{"formula": "Ti(NMe2)4 adsorbed on bare CoSi2(111), ending in a Si-Co-Si trilayer", "case": "0.91 intact molecules per nm²", "xc": "rev-vdW-DF2", "shortest bond from adsorbate N to surface Si [Å]": 1.87}